Computed values

Ca2B2SiO7 in P-421m, +1% uniaxial strain along [100] / GW (G0W0@PBEsol) / calculated minimum vertical band gap 8.395 eV